Simulation summary

Crystal	Case	Functional	Remark	Result
gaseous Hf(NMe2)(OEt)	name: (dimethylamido)(ethoxo)hafnium	G0W0@ωB97X-D3(BJ)//ωB97X-D3(BJ)	not checked against measurements	ionization energy of occupied level 7, counted from the highest, degenerate levels grouped 14.0 eV; ionization energy of occupied level 8, counted from the highest, degenerate levels grouped 14.5 eV; ionization energy of occupied level 9, counted from the highest, degenerate levels grouped 15.2 eV; ionization energy of occupied level 10, counted from the highest, degenerate levels grouped 15.5 eV; ionization energy of occupied level 11, counted from the highest, degenerate levels grouped 15.7 eV; ionization energy of occupied level 12, counted from the highest, degenerate levels grouped 16.1 eV
gaseous HfF4(C2H4)	name: (ethylene)tetrafluorohafnium	G0W0@ωB97X-D3(BJ)//ωB97X-D3(BJ)	not checked against measurements	ionization energy of occupied level 7, counted from the highest, degenerate levels grouped 16.0 eV; ionization energy of occupied level 8, counted from the highest, degenerate levels grouped 16.2 eV; ionization energy of occupied level 9, counted from the highest, degenerate levels grouped 17.6 eV; ionization energy of occupied level 10, counted from the highest, degenerate levels grouped 20.8 eV; ionization energy of occupied level 11, counted from the highest, degenerate levels grouped 25.9 eV; ionization energy of occupied level 12, counted from the highest, degenerate levels grouped 35.9 eV
gaseous Si(OtBu)2	name: bis(tert-butoxo)silicon	G0W0@ωB97X-D3(BJ)//ωB97X-D3(BJ)	-	ionization energy of occupied level 7, counted from the highest, degenerate levels grouped 13.2 eV; ionization energy of occupied level 8, counted from the highest, degenerate levels grouped 13.5 eV; ionization energy of occupied level 9, counted from the highest, degenerate levels grouped 14.0 eV; ionization energy of occupied level 10, counted from the highest, degenerate levels grouped 14.3 eV; ionization energy of occupied level 11, counted from the highest, degenerate levels grouped 14.6 eV; ionization energy of occupied level 12, counted from the highest, degenerate levels grouped 15.5 eV
gaseous In(O2CH)2	name: bis(formato)indium	G0W0@ωB97X-D3(BJ)//ωB97X-D3(BJ)	not checked against measurements	ionization energy of occupied level 7, counted from the highest, degenerate levels grouped 14.2 eV; ionization energy of occupied level 8, counted from the highest, degenerate levels grouped 15.5 eV; ionization energy of occupied level 9, counted from the highest, degenerate levels grouped 15.6 eV; ionization energy of occupied level 10, counted from the highest, degenerate levels grouped 16.0 eV; ionization energy of occupied level 11, counted from the highest, degenerate levels grouped 16.4 eV; ionization energy of occupied level 12, counted from the highest, degenerate levels grouped 17.2 eV
gaseous RuCl2Br	name: bromodichlororuthenium	G0W0@ωB97X-D3(BJ)//ωB97X-D3(BJ)	not checked against measurements	ionization energy of occupied level 7, counted from the highest, degenerate levels grouped 11.4 eV; ionization energy of occupied level 8, counted from the highest, degenerate levels grouped 11.5 eV; ionization energy of occupied level 9, counted from the highest, degenerate levels grouped 12.0 eV; ionization energy of occupied level 10, counted from the highest, degenerate levels grouped 12.5 eV; ionization energy of occupied level 11, counted from the highest, degenerate levels grouped 12.6 eV; ionization energy of occupied level 12, counted from the highest, degenerate levels grouped 13.2 eV
gaseous BCl2(hfac)	name: dichloro(hexafluoroacetylacetonato)borane	G0W0@ωB97X-D3(BJ)//ωB97X-D3(BJ)	-	ionization energy of occupied level 7, counted from the highest, degenerate levels grouped 14.9 eV; ionization energy of occupied level 8, counted from the highest, degenerate levels grouped 15.2 eV; ionization energy of occupied level 9, counted from the highest, degenerate levels grouped 16.0 eV; ionization energy of occupied level 10, counted from the highest, degenerate levels grouped 16.3 eV; ionization energy of occupied level 11, counted from the highest, degenerate levels grouped 16.3 eV; ionization energy of occupied level 12, counted from the highest, degenerate levels grouped 16.8 eV
gaseous ScH(tBu)2	name: bis(tert-butyl)hydridoscandium	G0W0@ωB97X-D3(BJ)//ωB97X-D3(BJ)	not checked against measurements	ionization energy of occupied level 7, counted from the highest, degenerate levels grouped 13.9 eV; ionization energy of occupied level 8, counted from the highest, degenerate levels grouped 14.0 eV; ionization energy of occupied level 9, counted from the highest, degenerate levels grouped 14.8 eV; ionization energy of occupied level 10, counted from the highest, degenerate levels grouped 15.2 eV; ionization energy of occupied level 11, counted from the highest, degenerate levels grouped 15.5 eV; ionization energy of occupied level 12, counted from the highest, degenerate levels grouped 17.8 eV
gaseous W(CO)5(N2)	name: pentacarbonyl(dinitrogen)tungsten	G0W0@ωB97X-D3(BJ)//ωB97X-D3(BJ)	not checked against measurements	ionization energy of occupied level 7, counted from the highest, degenerate levels grouped 15.8 eV; ionization energy of occupied level 8, counted from the highest, degenerate levels grouped 16.0 eV; ionization energy of occupied level 9, counted from the highest, degenerate levels grouped 16.2 eV; ionization energy of occupied level 10, counted from the highest, degenerate levels grouped 16.7 eV; ionization energy of occupied level 11, counted from the highest, degenerate levels grouped 17.0 eV; ionization energy of occupied level 12, counted from the highest, degenerate levels grouped 18.4 eV
gaseous AuCl(N2)	name: chloro(dinitrogen)gold	G0W0@ωB97X-D3(BJ)//ωB97X-D3(BJ)	not checked against measurements	ionization energy of occupied level 7, counted from the highest, degenerate levels grouped 18.4 eV; ionization energy of occupied level 8, counted from the highest, degenerate levels grouped 21.9 eV; ionization energy of occupied level 9, counted from the highest, degenerate levels grouped 23.9 eV; ionization energy of occupied level 10, counted from the highest, degenerate levels grouped 36.6 eV
gaseous TaO(OH)(OtBu)2	name: bis(tert-butoxo)(hydroxo)oxotantalum	G0W0@ωB97X-D3(BJ)//ωB97X-D3(BJ)	not checked against measurements	ionization energy of occupied level 7, counted from the highest, degenerate levels grouped 12.7 eV; ionization energy of occupied level 8, counted from the highest, degenerate levels grouped 12.9 eV; ionization energy of occupied level 9, counted from the highest, degenerate levels grouped 13.0 eV; ionization energy of occupied level 10, counted from the highest, degenerate levels grouped 13.2 eV; ionization energy of occupied level 11, counted from the highest, degenerate levels grouped 13.5 eV; ionization energy of occupied level 12, counted from the highest, degenerate levels grouped 14.2 eV
gaseous CClBrI2	name: bromochlorodiiodomethane	G0W0@ωB97X-D3(BJ)//ωB97X-D3(BJ)	-	ionization energy of occupied level 7, counted from the highest, degenerate levels grouped 12.1 eV; ionization energy of occupied level 8, counted from the highest, degenerate levels grouped 14.8 eV; ionization energy of occupied level 9, counted from the highest, degenerate levels grouped 15.4 eV; ionization energy of occupied level 10, counted from the highest, degenerate levels grouped 19.0 eV
gaseous Pt(PF3)	name: (trifluorophosphine)platinum	G0W0@ωB97X-D3(BJ)//ωB97X-D3(BJ)	not checked against measurements	ionization energy of occupied level 7, counted from the highest, degenerate levels grouped 17.3 eV; ionization energy of occupied level 8, counted from the highest, degenerate levels grouped 18.7 eV; ionization energy of occupied level 9, counted from the highest, degenerate levels grouped 19.4 eV; ionization energy of occupied level 10, counted from the highest, degenerate levels grouped 22.6 eV; ionization energy of occupied level 11, counted from the highest, degenerate levels grouped 38.2 eV; ionization energy of occupied level 12, counted from the highest, degenerate levels grouped 39.7 eV
gaseous Te2	name: ditellurium	G0W0@ωB97X-D3(BJ)//ωB97X-D3(BJ)	not checked against measurements	ionization energy of occupied level 7, counted from the highest, degenerate levels grouped 17.7 eV; ionization energy of occupied level 8, counted from the highest, degenerate levels grouped 20.3 eV; ionization energy of occupied level 9, counted from the highest, degenerate levels grouped 21.1 eV
gaseous CoBr3	name: cobalt tribromide	G0W0@ωB97X-D3(BJ)//ωB97X-D3(BJ)	not checked against measurements	ionization energy of occupied level 7, counted from the highest, degenerate levels grouped 11.6 eV; ionization energy of occupied level 8, counted from the highest, degenerate levels grouped 11.9 eV; ionization energy of occupied level 9, counted from the highest, degenerate levels grouped 12.0 eV; ionization energy of occupied level 10, counted from the highest, degenerate levels grouped 12.4 eV; ionization energy of occupied level 11, counted from the highest, degenerate levels grouped 12.5 eV; ionization energy of occupied level 12, counted from the highest, degenerate levels grouped 13.4 eV
gaseous Co(CO)(NO)(SMe2)	name: carbonyl(dimethyl sulfide)(nitrosyl)cobalt	G0W0@ωB97X-D3(BJ)//ωB97X-D3(BJ)	not checked against measurements; spin-contaminated	ionization energy of occupied level 7, counted from the highest, degenerate levels grouped 8.4 eV; ionization energy of occupied level 8, counted from the highest, degenerate levels grouped 8.8 eV; ionization energy of occupied level 9, counted from the highest, degenerate levels grouped 9.6 eV; ionization energy of occupied level 10, counted from the highest, degenerate levels grouped 10.4 eV; ionization energy of occupied level 11, counted from the highest, degenerate levels grouped 10.6 eV; ionization energy of occupied level 12, counted from the highest, degenerate levels grouped 12.8 eV
gaseous c-C5H10	name: cyclopentane	G0W0@ωB97X-D3(BJ)//ωB97X-D3(BJ)	-	ionization energy of occupied level 7, counted from the highest, degenerate levels grouped 18.9 eV
gaseous SI	name: sulfur monoiodide	G0W0@ωB97X-D3(BJ)//ωB97X-D3(BJ)	not checked against measurements	ionization energy of occupied level 7, counted from the highest, degenerate levels grouped 12.8 eV; ionization energy of occupied level 8, counted from the highest, degenerate levels grouped 13.2 eV; ionization energy of occupied level 9, counted from the highest, degenerate levels grouped 19.6 eV; ionization energy of occupied level 10, counted from the highest, degenerate levels grouped 20.4 eV; ionization energy of occupied level 11, counted from the highest, degenerate levels grouped 23.9 eV
gaseous PMe2(NCO)	name: (isocyanato)dimethylphosphine	G0W0@ωB97X-D3(BJ)//ωB97X-D3(BJ)	-	ionization energy of occupied level 7, counted from the highest, degenerate levels grouped 15.3 eV; ionization energy of occupied level 8, counted from the highest, degenerate levels grouped 16.0 eV; ionization energy of occupied level 9, counted from the highest, degenerate levels grouped 16.1 eV; ionization energy of occupied level 10, counted from the highest, degenerate levels grouped 17.3 eV
gaseous BMe2(SMe)	name: (methanethiolato)dimethylborane	G0W0@ωB97X-D3(BJ)//ωB97X-D3(BJ)	-	ionization energy of occupied level 7, counted from the highest, degenerate levels grouped 15.0 eV; ionization energy of occupied level 8, counted from the highest, degenerate levels grouped 15.1 eV; ionization energy of occupied level 9, counted from the highest, degenerate levels grouped 15.7 eV
gaseous GeCl	name: chlorogermylidyne radical	G0W0@ωB97X-D3(BJ)//ωB97X-D3(BJ)	not checked against measurements	ionization energy of occupied level 7, counted from the highest, degenerate levels grouped 16.7 eV; ionization energy of occupied level 8, counted from the highest, degenerate levels grouped 24.9 eV
gaseous Zr(SH)2	name: bis(sulfanyl)zirconium	G0W0@ωB97X-D3(BJ)//ωB97X-D3(BJ)	not checked against measurements; a ground state's spin is unsure	ionization energy of occupied level 7, counted from the highest, degenerate levels grouped 13.8 eV; ionization energy of occupied level 8, counted from the highest, degenerate levels grouped 21.7 eV; ionization energy of occupied level 9, counted from the highest, degenerate levels grouped 36.3 eV; ionization energy of occupied level 10, counted from the highest, degenerate levels grouped 37.4 eV
gaseous Se(iPr)2	name: diisopropylselenium	G0W0@ωB97X-D3(BJ)//ωB97X-D3(BJ)	-	ionization energy of occupied level 7, counted from the highest, degenerate levels grouped 14.3 eV; ionization energy of occupied level 8, counted from the highest, degenerate levels grouped 14.7 eV; ionization energy of occupied level 9, counted from the highest, degenerate levels grouped 15.2 eV; ionization energy of occupied level 10, counted from the highest, degenerate levels grouped 15.8 eV; ionization energy of occupied level 11, counted from the highest, degenerate levels grouped 16.0 eV; ionization energy of occupied level 12, counted from the highest, degenerate levels grouped 18.2 eV
gaseous CrO2F2	name: difluorodioxochromium	G0W0@ωB97X-D3(BJ)//ωB97X-D3(BJ)	not checked against measurements	ionization energy of occupied level 7, counted from the highest, degenerate levels grouped 17.1 eV; ionization energy of occupied level 8, counted from the highest, degenerate levels grouped 17.2 eV; ionization energy of occupied level 9, counted from the highest, degenerate levels grouped 17.6 eV; ionization energy of occupied level 10, counted from the highest, degenerate levels grouped 30.6 eV; ionization energy of occupied level 11, counted from the highest, degenerate levels grouped 36.9 eV
gaseous Si(OtBu)3	name: tris(tert-butoxo)silicon	G0W0@ωB97X-D3(BJ)//ωB97X-D3(BJ)	not checked against measurements	ionization energy of occupied level 7, counted from the highest, degenerate levels grouped 11.5 eV; ionization energy of occupied level 8, counted from the highest, degenerate levels grouped 12.6 eV; ionization energy of occupied level 9, counted from the highest, degenerate levels grouped 12.7 eV; ionization energy of occupied level 10, counted from the highest, degenerate levels grouped 13.1 eV; ionization energy of occupied level 11, counted from the highest, degenerate levels grouped 13.4 eV; ionization energy of occupied level 12, counted from the highest, degenerate levels grouped 13.9 eV
gaseous AsFCl	name: chlorofluoroarsenic	G0W0@ωB97X-D3(BJ)//ωB97X-D3(BJ)	not checked against measurements	ionization energy of occupied level 7, counted from the highest, degenerate levels grouped 15.6 eV; ionization energy of occupied level 8, counted from the highest, degenerate levels grouped 15.9 eV; ionization energy of occupied level 9, counted from the highest, degenerate levels grouped 16.0 eV; ionization energy of occupied level 10, counted from the highest, degenerate levels grouped 19.8 eV; ionization energy of occupied level 11, counted from the highest, degenerate levels grouped 20.7 eV; ionization energy of occupied level 12, counted from the highest, degenerate levels grouped 25.9 eV
gaseous Si2	name: disilicon	G0W0@ωB97X-D3(BJ)//ωB97X-D3(BJ)	not checked against measurements	ionization energy of occupied level 7, counted from the highest, degenerate levels grouped 17.2 eV
gaseous GeF(NH2)	name: amidofluorogermanium	G0W0@ωB97X-D3(BJ)//ωB97X-D3(BJ)	not checked against measurements	ionization energy of occupied level 7, counted from the highest, degenerate levels grouped 26.9 eV; ionization energy of occupied level 8, counted from the highest, degenerate levels grouped 35.2 eV
gaseous Ga(PH3)	name: (phosphine)gallium	G0W0@ωB97X-D3(BJ)//ωB97X-D3(BJ)	not checked against measurements	ionization energy of occupied level 7, counted from the highest, degenerate levels grouped 14.4 eV; ionization energy of occupied level 8, counted from the highest, degenerate levels grouped 21.4 eV; ionization energy of occupied level 9, counted from the highest, degenerate levels grouped 25.4 eV
gaseous IrHF3	name: trifluorohydridoiridium	G0W0@ωB97X-D3(BJ)//ωB97X-D3(BJ)	not checked against measurements	ionization energy of occupied level 7, counted from the highest, degenerate levels grouped 15.3 eV; ionization energy of occupied level 8, counted from the highest, degenerate levels grouped 15.6 eV; ionization energy of occupied level 9, counted from the highest, degenerate levels grouped 15.7 eV; ionization energy of occupied level 10, counted from the highest, degenerate levels grouped 15.7 eV; ionization energy of occupied level 11, counted from the highest, degenerate levels grouped 16.1 eV; ionization energy of occupied level 12, counted from the highest, degenerate levels grouped 16.5 eV
gaseous PH(tBu)	name: (tert-butyl)hydridophosphorus	G0W0@ωB97X-D3(BJ)//ωB97X-D3(BJ)	not checked against measurements	ionization energy of occupied level 7, counted from the highest, degenerate levels grouped 14.0 eV; ionization energy of occupied level 8, counted from the highest, degenerate levels grouped 15.3 eV; ionization energy of occupied level 9, counted from the highest, degenerate levels grouped 15.5 eV; ionization energy of occupied level 10, counted from the highest, degenerate levels grouped 17.6 eV; ionization energy of occupied level 11, counted from the highest, degenerate levels grouped 19.8 eV; ionization energy of occupied level 12, counted from the highest, degenerate levels grouped 20.3 eV
gaseous SiF3(iPr-amd)	name: (N,N'-diisopropylacetamidinato)trifluorosilane	G0W0@ωB97X-D3(BJ)//ωB97X-D3(BJ)	-	ionization energy of occupied level 7, counted from the highest, degenerate levels grouped 13.2 eV; ionization energy of occupied level 8, counted from the highest, degenerate levels grouped 13.4 eV; ionization energy of occupied level 9, counted from the highest, degenerate levels grouped 13.6 eV; ionization energy of occupied level 10, counted from the highest, degenerate levels grouped 13.9 eV; ionization energy of occupied level 11, counted from the highest, degenerate levels grouped 13.9 eV; ionization energy of occupied level 12, counted from the highest, degenerate levels grouped 14.5 eV
gaseous Co(EtCp)F	name: (ethylcyclopentadienyl)fluorocobalt	G0W0@ωB97X-D3(BJ)//ωB97X-D3(BJ)	not checked against measurements	ionization energy of occupied level 7, counted from the highest, degenerate levels grouped 11.0 eV; ionization energy of occupied level 8, counted from the highest, degenerate levels grouped 12.0 eV; ionization energy of occupied level 9, counted from the highest, degenerate levels grouped 12.4 eV; ionization energy of occupied level 10, counted from the highest, degenerate levels grouped 12.4 eV; ionization energy of occupied level 11, counted from the highest, degenerate levels grouped 12.6 eV; ionization energy of occupied level 12, counted from the highest, degenerate levels grouped 12.6 eV